Simulation summary

According to r2SCAN, t-phase (P42/nmc) HfO<sub>2</sub> with Ce dopants on 6.25% of cation sites filling adjacent cation planes in turn, planes normal to b in the polar phase (Hf<sub>30</sub>Ce<sub>2</sub>O<sub>64</sub> supercell, zero stress) (remark: the same calculation in r2SCAN+rVV10 missed its lab check) has a ΔE relative to the polar Pca2_1 phase of 71.8 meV per formula unit. According to r²SCAN+rVV10, yttrium and niobium co-doped ZrO<sub>2</sub>, antipolar orthorhombic phase (Pbca), at 3.12% and 3.12% of cation sites, respectively (fully relaxed, single Zr<sub>30</sub>YNbO<sub>64</sub> SQS) (remark: not checked against measurements) has a ΔE relative to the polar Pca2_1 phase of -14.0 meV per formula unit. At the HSE06 on r²SCAN+rVV10 geometries level, bismuth-doped ZrO<sub>2</sub>, antipolar orthorhombic phase (Pbca), 18.8% of cation sites doped, 4.69% of oxygen sites vacant as compensation (fully relaxed, single Zr<sub>26</sub>Bi<sub>6</sub>O<sub>61</sub> SQS) (remark: not checked against measurements; a more distorted form of the stress-free polar phase is lower) shows a ΔE relative to the polar Pca2_1 phase of 12.0 meV per formula unit. At the r²SCAN+rVV10 level, aluminum and vanadium co-doped ZrO<sub>2</sub>, antipolar orthorhombic phase (Pbca), at 9.38% and 9.38% of cation sites, respectively (fully relaxed, single Zr<sub>26</sub>Al<sub>3</sub>V<sub>3</sub>O<sub>64</sub> SQS) (remark: not checked against measurements; the polar phase is strongly distorted) shows a ΔE relative to the polar Pca2_1 phase of 43.5 meV per formula unit. According to r2SCAN, non-polar orthorhombic (Pbcn) HfO2 with Sn on 12.5% of the cation sites (stress-free, one quasi-random Hf28Sn4O64 cell) (remark: not checked against measurements) has a ΔE relative to the polar Pca2_1 phase of -22.9 meV per formula unit. At the PBEsol level, t-phase (P42/nmc) Hf<sub>0.5</sub>Zr<sub>0.5</sub>O<sub>2</sub> with an uncompensated O-vacancy concentration of 1.56% of O sites (fully relaxed, single Hf<sub>16</sub>Zr<sub>16</sub>O<sub>63</sub> SQS) (remark: the same calculation in r2SCAN+rVV10 missed its lab check) shows a ΔE relative to the polar Pca2_1 phase of 48.8 meV per formula unit. According to PBEsol, the non-polar Pbcn phase of HfO<sub>2</sub> with 6.25% of the cations replaced by Ti (fully relaxed, single Hf<sub>30</sub>Ti<sub>2</sub>O<sub>64</sub> SQS) (remark: not checked against measurements) has a ΔE relative to the polar Pca2_1 phase of 43.7 meV per formula unit. According to r2SCAN, P21/c Hf<sub>0.5</sub>Zr<sub>0.5</sub>O<sub>2</sub> with 3.12% of the cations replaced by Sc and 3.12% by Ta (fully relaxed, single Hf<sub>15</sub>Zr<sub>15</sub>ScTaO<sub>64</sub> SQS) (remark: not checked against measurements) has a ΔE relative to the polar Pca2_1 phase of -56.1 meV per formula unit. According to LDA, antipolar orthorhombic (Pbca) Hf0.5Zr0.5O2 with Y on 6.25% of the cation sites and compensating vacancies on 1.56% of the O sites (stress-free, one quasi-random Hf15Zr15Y2O63 cell) (remark: not checked against measurements) has a ΔE relative to the polar Pca2_1 phase of -11.8 meV per formula unit. At the r²SCAN+rVV10 level, tetragonal ZrO<sub>2</sub> (P42/nmc) whose cation sites are 3.12% Al and 3.12% Y and whose O sites are 1.56% vacant for charge compensation (fully relaxed, single Zr<sub>30</sub>AlYO<sub>63</sub> SQS) (remark: this method missed its lab check) shows a ΔE relative to the polar Pca2_1 phase of -8.0 meV per formula unit. At the HSE06 on r²SCAN+rVV10 geometries level, Nd-doped tetragonal (P42/nmc) Hf<sub>0.5</sub>Zr<sub>0.5</sub>O<sub>2</sub> with Nd on 12.5% of cation sites and compensating vacancies on 3.12% of O sites (fully relaxed, single Hf<sub>14</sub>Zr<sub>14</sub>Nd<sub>4</sub>O<sub>62</sub> SQS) (remark: the same calculation in r2SCAN+rVV10 missed its lab check) shows a ΔE relative to the polar Pca2_1 phase of -14.1 meV per formula unit. According to PBEsol, tetragonal P42/nmc HfO<sub>2</sub> with Ta substituting 3.12% of the cation sites and N substituting 1.56% of the anion sites (fully relaxed, single Hf<sub>31</sub>TaO<sub>63</sub>N SQS) (remark: the same calculation in r2SCAN+rVV10 missed its lab check; the tetragonal cell is distorted, and is tetragonal only on average) has a ΔE relative to the polar Pca2_1 phase of 70.5 meV per formula unit. According to PBEsol, antipolar orthorhombic Hf<sub>0.5</sub>Zr<sub>0.5</sub>O<sub>2</sub> (Pbca) with 12.5 cat.% Gd, 6.25 cat.% Ti and charge-compensating oxygen vacancies (3.12% of O sites) (fully relaxed, single Hf<sub>13</sub>Zr<sub>13</sub>Gd<sub>4</sub>Ti<sub>2</sub>O<sub>62</sub> SQS) (remark: not checked against measurements; the polar phase is strongly distorted) has a ΔE relative to the polar Pca2_1 phase of -1.4 meV per formula unit. At the PBEsol level, monoclinic (P21/c) ZrO2 with Gd on 6.25% of the cation sites and Ta on 6.25% of the cation sites (stress-free, one quasi-random Zr28Gd2Ta2O64 cell) (remark: not checked against measurements) shows a ΔE relative to the polar Pca2_1 phase of -44.5 meV per formula unit. At the r2SCAN level, the P21/c monoclinic phase of HfO<sub>2</sub> with Ba dopants at 3.12% of cation sites and charge-neutralizing O vacancies at 1.56% of sites (fully relaxed, single Hf<sub>31</sub>BaO<sub>63</sub> SQS) (remark: not checked against measurements) shows a ΔE relative to the polar Pca2_1 phase of -45.0 meV per formula unit. At the HSE06 on r²SCAN+rVV10 geometries level, monoclinic (P21/c) HfO2 with La on 6.25% of the cation sites, Y on 6.25% of the cation sites and compensating vacancies on 3.12% of the O sites (stress-free, one quasi-random Hf28La2Y2O62 cell) (remark: not checked against measurements) shows a ΔE relative to the polar Pca2_1 phase of -32.1 meV per formula unit. At the r²SCAN+rVV10 level, tetragonal Hf<sub>0.5</sub>Zr<sub>0.5</sub>O<sub>2</sub> (P42/nmc) whose cation sites are 3.12% Gd and 3.12% Sc and whose O sites are 1.56% vacant for charge compensation (fully relaxed, single Hf<sub>15</sub>Zr<sub>15</sub>GdScO<sub>63</sub> SQS) (remark: this method missed its lab check) shows a ΔE relative to the polar Pca2_1 phase of 22.7 meV per formula unit. According to r2SCAN, Ge-doped m-Hf<sub>0.5</sub>Zr<sub>0.5</sub>O<sub>2</sub> (space group P21/c), 3.12 cat.% Ge, with uncompensated O vacancies at 1.56% of O sites (fully relaxed, single Zr<sub>16</sub>Hf<sub>15</sub>GeO<sub>63</sub> SQS) (remark: not checked against measurements) has a ΔE relative to the polar Pca2_1 phase of -42.8 meV per formula unit. At the PBEsol level, tetragonal (P42/nmc) HfO2 with Si on 3.12% of the cation sites and uncompensated vacancies on 3.12% of the O sites (stress-free, one quasi-random Hf31SiO62 cell) (remark: the same calculation in r2SCAN+rVV10 missed its lab check) shows a ΔE relative to the polar Pca2_1 phase of 35.6 meV per formula unit. At the HSE06 on r²SCAN+rVV10 geometries level, monoclinic (P21/c) HfO2 with Gd on 12.5% of the cation sites, Ti on 6.25% of the cation sites and compensating vacancies on 3.12% of the O sites (stress-free, one quasi-random Hf26Gd4Ti2O62 cell) (remark: not checked against measurements; the polar phase is strongly distorted) shows a ΔE relative to the polar Pca2_1 phase of -38.4 meV per formula unit. According to r²SCAN+rVV10, antipolar orthorhombic (Pbca) Hf0.5Zr0.5O2 with Y on 12.5% of the cation sites, Ce on 6.25% of the cation sites and compensating vacancies on 3.12% of the O sites (stress-free, one quasi-random Hf13Zr13Y4Ce2O62 cell) (remark: not checked against measurements; the polar phase is strongly distorted; a more distorted form of the stress-free polar phase is lower) has a ΔE relative to the polar Pca2_1 phase of 8.3 meV per formula unit. At the HSE06 on r²SCAN+rVV10 geometries level, tetragonal (P42/nmc) Hf<sub>0.5</sub>Zr<sub>0.5</sub>O<sub>2</sub> co-doped with 6.25 at.% Lu and 6.25 at.% Ta (cation basis) (fully relaxed, single Hf<sub>14</sub>Zr<sub>14</sub>Lu<sub>2</sub>Ta<sub>2</sub>O<sub>64</sub> SQS) (remark: the same calculation in r2SCAN+rVV10 missed its lab check) shows a ΔE relative to the polar Pca2_1 phase of 44.1 meV per formula unit. According to LDA, monoclinic (P21/c) Hf0.5Zr0.5O2 with Al on 6.25% of the cation sites, Y on 6.25% of the cation sites and compensating vacancies on 3.12% of the O sites (stress-free, one quasi-random Hf14Zr14Al2Y2O62 cell) (remark: not checked against measurements) has a ΔE relative to the polar Pca2_1 phase of -32.8 meV per formula unit. According to r2SCAN, lutetium and niobium co-doped HfO<sub>2</sub>, antipolar orthorhombic phase (Pbca), at 3.12% and 3.12% of cation sites, respectively (fully relaxed, single Hf<sub>30</sub>LuNbO<sub>64</sub> SQS) (remark: not checked against measurements) has a ΔE relative to the polar Pca2_1 phase of -15.7 meV per formula unit. According to HSE06 on r²SCAN+rVV10 geometries, non-polar orthorhombic (Pbcn) HfO2 with Y on 3.12% of the cation sites and F on 1.56% of the anion sites (stress-free, one quasi-random Hf31YO63F cell) (remark: not checked against measurements) has a ΔE relative to the polar Pca2_1 phase of 3.7 meV per formula unit. At the LDA level, the antipolar Pbca phase of HfO<sub>2</sub> with 25% Ce substitution on the cation sublattice (fully relaxed, single Hf<sub>24</sub>Ce<sub>8</sub>O<sub>64</sub> SQS) (remark: not checked against measurements) shows a ΔE relative to the polar Pca2_1 phase of -0.4 meV per formula unit. According to r2SCAN, non-polar orthorhombic (Pbcn) HfO2 with Al on 3.12% of the cation sites and F on 1.56% of the anion sites (stress-free, one quasi-random Hf31AlO63F cell) (remark: not checked against measurements) has a ΔE relative to the polar Pca2_1 phase of 9.7 meV per formula unit. At the LDA level, the tetragonal polymorph of ZrO<sub>2</sub> (P42/nmc) with 12.5% of its cations replaced by Si so that one cation plane normal to the polar phase's a axis is filled before the adjacent one is started (Zr<sub>28</sub>Si<sub>4</sub>O<sub>64</sub> supercell, zero stress) (remark: the same calculation in r2SCAN+rVV10 missed its lab check; the tetragonal cell is distorted, and is tetragonal only on average) shows a ΔE relative to the polar Pca2_1 phase of -41.4 meV per formula unit. At the HSE06 on r²SCAN+rVV10 geometries level, Mg-doped orthorhombic Pbcn HfO<sub>2</sub> with 6.25% of cation sites doped and charge-compensating O vacancies on 3.12% of O sites (fully relaxed, single Hf<sub>30</sub>Mg<sub>2</sub>O<sub>62</sub> SQS) (remark: not checked against measurements) shows a ΔE relative to the polar Pca2_1 phase of 41.6 meV per formula unit. According to r2SCAN, Lu,Ta:HfO<sub>2</sub>, orthorhombic Pbcn, 3.12% Lu + 3.12% Ta on cation sites (fully relaxed, single Hf<sub>30</sub>LuTaO<sub>64</sub> SQS) (remark: not checked against measurements) has a ΔE relative to the polar Pca2_1 phase of 17.1 meV per formula unit. At the HSE06 on r²SCAN+rVV10 geometries level, Hf<sub>0.5</sub>Zr<sub>0.5</sub>O<sub>2</sub> in the monoclinic P21/c phase with cation-site fractions of 12.5% La and 6.25% Ti and a compensating O-site vacancy fraction of 3.12% (fully relaxed, single Hf<sub>13</sub>Zr<sub>13</sub>La<sub>4</sub>Ti<sub>2</sub>O<sub>62</sub> SQS) (remark: not checked against measurements) shows a ΔE relative to the polar Pca2_1 phase of -20.3 meV per formula unit. According to r2SCAN, co-substituted orthorhombic Hf<sub>0.5</sub>Zr<sub>0.5</sub>O<sub>2</sub> (space group Pbcn, No. 60) with 6.25% Y occupancy of the cation sites and 3.12% F occupancy of the anion sites (fully relaxed, single Hf<sub>15</sub>Zr<sub>15</sub>Y<sub>2</sub>O<sub>62</sub>F<sub>2</sub> SQS) (remark: not checked against measurements) has a ΔE relative to the polar Pca2_1 phase of 58.8 meV per formula unit.